Within RPBE//rev-vdW-DF2, SiCl* on W(110) (remark: the same calculation in rev-vdW-DF2 missed its lab check; some starts fell apart, so it may be short-lived) is found to have a formation energy taking SiH₄(g), HCl(g) and H₂(g) as reference states of -2.18 eV.